With DFT (PBEsol), we obtain for the band of the Al-O stretch of OH bonded to two Al (5 modes per cell) at the reacting site before the step O-H* + O-HfCl3* → (O)2HfCl2* + HCl (earlier: HfCl4 binds at O-H and loses Cl as HCl) on hydroxylated α-Al2O3(0001) surface with 15.3 bridging OH groups per nm² (1.4 nm² cell) (remark: such values missed their lab check in r2SCAN+rVV10; less sure, as it couples to atoms that were held) a mean harmonic wavenumber weighted by IR intensity of 679 cm⁻¹.
Calculations on the complex formed by a N dopant on an O site and a Zn dopant on an In site in bixbyite In2O3 (charge +3, C1 symmetry, local vibrational mode: the 3rd highest of 3) with HSE06 at r2SCAN's lattice (remark: its lab check passed, but had no case like this) yield a harmonic frequency of 695 cm⁻¹.
With DFT (PBEsol), we obtain for the band of the antisymmetric C-H stretch of CH3 bonded to C (one mode per cell) at the reacting site before the step Et* + H* → C2H6 (earlier: C2H6 dissociates at a bond to H) on bare Rh(111) surface (1.0 nm² cell) (remark: such values missed their lab check in r2SCAN+rVV10) a harmonic vibrational frequency of 3036 cm⁻¹.
Calculations on the band of the O-H stretch of OH bonded to Si (one mode per cell) at the reacting site before the step O-SiMe3* + SiH2Cl2 → O-SiH2Cl* + SiMe3Cl (earlier: SiMe3(NMe2) binds at O-H and loses NMe2 as HNMe2) on α-cristobalite SiO2(101) with a single-silanol density of 4.9 nm⁻² (1.6 nm² cell) with rev-vdW-DF2 (remark: such values missed their lab check in r2SCAN+rVV10) yield a harmonic vibrational frequency of 3653 cm⁻¹.
With r2SCAN+rVV10, we obtain for the band of the antisymmetric Mo-C stretch of C bonded to three Mo and O (mixed with the skeletal bend at C bonded to three Mo and O; one mode per cell) at the reacting site after the step W(CO)6 → W(CO)5* + CO* on bare Mo(110) surface (1.1 nm² cell) (remark: such values missed their lab check in r2SCAN+rVV10; the product may have lower forms) a harmonic vibrational frequency of 319 cm⁻¹.
With HSE06 at r2SCAN's lattice, we obtain for the complex formed by an Al dopant on a Ga site and a Ga vacancy in InGaZnO4 (P2/m) (Ga and Zn ordered in rows, charge -3, C1 symmetry, local vibrational mode: the highest of 2 found about its light atoms, mainly a stretch of O-Al) (remark: its lab check passed, but had no case like this) a harmonic frequency of 822 cm⁻¹.
With r2SCAN+rVV10, we obtain for the band of the rock of SiH3 bonded to Ge (2 modes per cell) at the reacting site after the step SiH3CH3(g) → SiH3* + CH3* (at the two atoms of one dimer (bare Si and bare Ge)) on otherwise H-passivated Si(001)-(2×1) surface (2.4 nm² cell) (remark: the product may have lower forms) a mean harmonic wavenumber weighted by IR intensity of 509 cm⁻¹ and a harmonic frequency of the deuterated isotopologue (D replacing H) of 381 cm⁻¹.
Calculations on the band of the O-H stretch of OH bonded to Al (one mode per cell) at the reacting site after the step O-H* + HfCl4 → O-HfCl3* + HCl on AlN(10-10), with one OH on each top Al and one H on each top N (0.9 nm² cell) with rev-vdW-DF2 (remark: the product may have lower forms) yield a harmonic vibrational frequency of 3687 cm⁻¹.
Calculations on the band of the Mo-N stretch of N bonded to Mo and Si (mixed with the twist of NH2 bonded to two Si; Si-N stretch of N bonded to Mo and Si; one mode per cell) at the reacting site after the step N-MoF5* + N2H4 → N-MoF4(NHNH2)* + HF (earlier: MoF6 binds at N-H and loses F as HF; one surface proton had also moved) on β-Si3N4(0001) functionalized with NH2 at 6.0/nm² and NH at 6.0/nm² (1.5 nm² cell) with r2SCAN+rVV10 (remark: such values missed their lab check in r2SCAN+rVV10; the product may have lower forms) yield a harmonic vibrational frequency of 1094 cm⁻¹.
Calculations on the complex formed by an O dopant on a F site and an Y dopant on a Ca site in CaF2 (Fm-3m) (charge 0, C3v symmetry, local vibrational mode: the 2nd highest of 2, 2-fold degenerate) with HSE06 at r2SCAN's lattice (remark: may lie within the host's longitudinal optical band) yield a harmonic frequency of 454 cm⁻¹.
With HSE06 at r2SCAN's lattice, we obtain for the complex formed by a Si dopant on an Y site and a Si dopant on an Y site in cubic Y2O3 (charge +2, C1 symmetry, local vibrational mode: the highest of 8) (remark: its lab check passed, but had no case like this) a harmonic frequency of 858 cm⁻¹.
With r2SCAN meta-GGA, we obtain for La on Hf's site next to interstitial H in HfO2 (Pca21) (charge -2, C1 symmetry, local vibrational mode: the highest of 3) a harmonic frequency of 1483 cm⁻¹ and a harmonic frequency with the defect's H replaced by D of 1061 cm⁻¹.
Calculations on the complex formed by a Ga dopant on a Hf site and a Si dopant on a Hf site in ordered Hf0.5Zr0.5O2 (Pc) (polar orthorhombic phase, Hf and Zr in alternate (001) planes, charge -1, C1 symmetry, local vibrational mode: the 3rd highest of 3) with RPBE at r2SCAN's lattice (remark: its lab check passed, but had no case like this) yield a harmonic frequency of 804 cm⁻¹.
With r2SCAN+rVV10, we obtain for the band of the symmetric Ru-N stretch of NH2 bonded to two Ru (one mode per cell) at the reacting site before the step NH2* → NH* + H* (earlier: NH2 is adsorbed alone) on bare Ru(0001) surface (1.0 nm² cell) (remark: such values missed their lab check in r2SCAN+rVV10) a harmonic vibrational frequency of 510 cm⁻¹ and a harmonic frequency of the deuterated isotopologue (D replacing H) of 482 cm⁻¹.
Calculations on Al on Zn's site in ZnTe (F-43m) (charge +1, Td symmetry, local vibrational mode: the only one, 3-fold degenerate) with RPBE at r2SCAN's lattice yield a vibrational wavenumber in the harmonic approximation using a cell with 64 sites and a single k point of 307 cm⁻¹.
Calculations on the band of the Mo-O stretch of O bonded to Mo and Si (mixed with the Si-O stretch of O bonded to Mo and Si; one mode per cell) at the reacting site after the step O-H* + MoO2Cl2 → O-MoO2Cl* + HCl on Si0.5Ge0.5(100) in which the dimer Si carries OH and the dimer Ge carries H, alternating sides along the row (1.2 nm² cell) with r2SCAN+rVV10 (remark: one random arrangement of the alloy; the product may have lower forms) yield a harmonic vibrational frequency of 881 cm⁻¹ and a harmonic frequency of the deuterated isotopologue (D replacing H) of 881 cm⁻¹.
With PBEsol at r2SCAN's lattice, we obtain for the complex formed by an Al dopant on a Zn site and a Li dopant on a Zn site in wurtzite ZnO (charge 0, Cs symmetry, local vibrational mode: the 2nd highest of 10) (remark: its lab check passed, but had no case like this) a harmonic frequency of 661 cm⁻¹.
With HSE06 at r2SCAN's lattice, we obtain for the complex formed by an Al dopant on a Ga site and a Si dopant on a Ga site in alpha-GaN (charge +1, Cs symmetry, local vibrational mode: the highest of 9 found about its light atoms, mainly a stretch of N-Si) (remark: further local modes may be missing; may lie within the host's longitudinal optical band) a harmonic frequency of 784 cm⁻¹.
Calculations on the band of the twist of BH2 bonded to two Ge (one mode per cell) at the reacting site after the step BH3(g) → BH2* + H* (at the two atoms of one dimer (bare Ge and bare Ge)) on germanium (001) (clean, 2x1 reconstruction) (2.6 nm² cell) with rev-vdW-DF2 (remark: other bonds also changed, which the equation doesn't show; the product may have lower forms) yield a harmonic vibrational frequency of 655 cm⁻¹.
Calculations on the band of the in-plane vibration of H bonded to three W (mixed with the up-and-down vibration of H bonded to three W; the higher in wavenumber of 2 such; one mode per cell) at the reacting site after the step EtSH → SEt* + H* (EtSH dissociates at a bond to H) on bare W(110) surface (1.1 nm² cell) with DFT (PBEsol) (remark: such values missed their lab check in r2SCAN+rVV10; the product may have lower forms) yield a harmonic vibrational frequency of 919 cm⁻¹.
With RPBE at r2SCAN's lattice, we obtain for the complex formed by antisite Ga on the As sublattice and a Si dopant on an As site in ZB GaAs (charge -1, Cs symmetry, local vibrational mode: the highest of 3) (remark: the structure may be metastable in r2SCAN) a vibrational wavenumber in the harmonic approximation using a cell with 64 sites and a single k point of 391 cm⁻¹.